The (100) surface of Ga2Al3P3Se3 in Pmc21 was studied in DFT (r2SCAN), where its surface energy equals 0.55 J/m².